{"compound": "VTiO3", "space_group": "No. 11", "method": "r2SCAN meta-GGA", "total magnetic moment per atom [Bohr magnetons per atom]": 0.06}
{"compound": "Pb8Se3Te2S3", "space_group": "No. 10", "method": "DFT (PBEsol)", "remark": "doubtful: the cell and its end members may not have kept one structure", "ΔE_mix vs. P2/m Pb8Se3Te5 and P2/m Pb8Se3S5 [meV per atom]": 33.44}
{"compound": "WTiP2", "space_group": "No. 164", "method": "HSE06 hybrid DFT", "near-Fermi-level density of states (DOS, window half-width ≈ 0.2 eV) [states/eV per atom]": 0.314, "mean carrier speed at the Fermi energy [10⁵ m/s]": 4.068}
{"compound": "Mo2TiSe2Te4", "space_group": "No. 156", "system": "Br atom occupying a Te lattice site (site 2 of 4), 1 of 16 replaced", "method": "SCAN+rVV10", "cell spin magnetic moment [μB]": 1, "maximum site-projected spin moment [μB]": 0.190}
{"compound": "BaSrPt2Te2", "space_group": "Imm2", "method": "r2SCAN meta-GGA", "Voigt–Reuss–Hill shear modulus [GPa]": 26.29, "VRH-averaged elastic modulus E [GPa]": 69.41, "ΔE_mix vs. P63/mmc BaPtTe and P63/mmc SrPtTe [meV per atom]": 9.385, "isotropic Poisson ratio (VRH)": 0.320, "polycrystalline P-wave velocity [km/s]": 3.395, "polycrystalline transverse sound velocity [km/s]": 1.746}
{"compound": "Lu3YS4Te2", "space_group": "No. 5", "method": "PET-OMat-S (machine-learned potential)", "ΔEf [eV atom⁻¹]": -1.85}
{"compound": "(10-10) Ni2Ti surface", "space_group": "No. 194", "system": "4.1 Å thick film", "method": "DFT (PBEsol)", "near-Fermi-level density of states (DOS, window half-width ≈ 0.2 eV) [states/eV per atom]": 1.432}
{"compound": "Cr7V6", "space_group": "No. 166", "system": "Zr atom occupying a vanadium lattice site (15-fold site), 1 of 24 replaced", "method": "optB88-vdW", "near-Fermi-level density of states (DOS, window half-width ≈ 0.4 eV) [states/eV per atom]": 1.145}
{"compound": "Zr2Ni2Ge3", "space_group": "No. 63", "method": "DFT (PBEsol)", "near-Fermi-level density of states (DOS, window half-width ≈ 0.4 eV) [states/eV per atom]": 0.487, "Voigt–Reuss–Hill shear modulus [GPa]": 77.26, "VRH-averaged elastic modulus E [GPa]": 198.8, "isotropic Poisson ratio (VRH)": 0.287, "polycrystalline P-wave velocity [km/s]": 5.699, "polycrystalline transverse sound velocity [km/s]": 3.117}
{"compound": "Co2B", "space_group": "I4/mcm", "system": "Ag substituting for Co, 1 in 16", "method": "r2SCAN meta-GGA", "substitution energy E_sub [eV]": 2.66}
{"compound": "(0001) Rh3V surface", "space_group": "No. 194", "system": "6.4 Å thick film", "method": "r2SCAN meta-GGA", "calculated energy gap [eV]": 0.00}
{"compound": "HgCdMg4Se6", "space_group": "No. 1", "method": "r2SCAN meta-GGA", "V/N [Å3/atom]": 27.1}